Simulation summary

Task: estimate the r2SCAN meta-GGA result for Sr3In2P4 (space group C2/c).
Answer: density 4.17 g/cm³, energy above competing phases 15 meV/atom and cohesive energy 3.65 eV/atom
As measured, Sr3In2P4 (orthorhombic, Pnnm) has a density of 4.28 g/cm³ (X-ray density).

Q: What does r2SCAN meta-GGA give for SrGa$_{2}$As$_{2}$O$_{7}$ (space group No. 155)?
A: The density is 4.18 g/cm³, the energy above competing phases is 10 meV/atom and the cohesive energy is 4.77 eV/atom.

Q: What does r2SCAN meta-GGA give for ScNi$_{4}$Si$_{2}$ (space group No. 136)?
A: The density is 6.38 g/cm³, the energy above competing phases is 41 meV/atom, the cohesive energy is 5.23 eV/atom and the states at Fermi level is 0.79 per eV per atom.

Task: estimate the r2SCAN meta-GGA result for MgGeTeO$_{6}$ (space group No. 163).
Answer: density 5.47 g/cm³, energy above competing phases -3 meV/atom and cohesive energy 4.56 eV/atom